Q: What does DFT-r2SCAN give for a (101)-oriented surface of Mo$_{4}$Si$_{7}$ [P-4c2]?
A: The γ$_{surf}$ is 2.0 J m-2.

Q: What does DFT-r2SCAN give for a (001)-oriented surface of KLi$_{2}$TaSi$_{4}$O$_{12}$ [C2]?
A: The γ$_{surf}$ is 0.2 J m-2.

Q: What does DFT-r2SCAN give for a (103)-oriented surface of Mg$_{4}$Po$_{3}$Se [I-42m]?
A: The γ$_{surf}$ is 0.4 J m-2.

Q: What does DFT-r2SCAN give for a (201)-oriented surface of Sc$_{3}$Rh$_{5}$B$_{2}$ [P4/mbm]?
A: The γ$_{surf}$ is 2.2 J m-2.